α-cristobalite SiO<sub>2</sub>(101) surface with 4.9 single silanol groups/nm², reaction O-Sn(iPr)(NMe2)2* + H2O → O-Sn(iPr)(NMe2)(OH)* + HNMe2 (co-reactant's ligand exchange; following O-H* + Sn(iPr)(NMe2)3 → O-Sn(iPr)(NMe2)2* + HNMe2; the grafted Sn is bonded to one O of the surface), 1.63 nm² cell; r2SCAN+rVV10 (remark: not checked against measurements); adsorption energy prior to reaction (negative values indicate binding): -0.71 eV; reaction energy after byproduct desorption, relative to the separated reactants: -0.13 eV; final-state energy with the by-product desorbed, referenced to the isolated reactants (best site found): -0.36 eV; relative energy of the adsorbed product state before desorption (separated reactants = 0): -0.87 eV; gaseous product desorption energy: 0.74 eV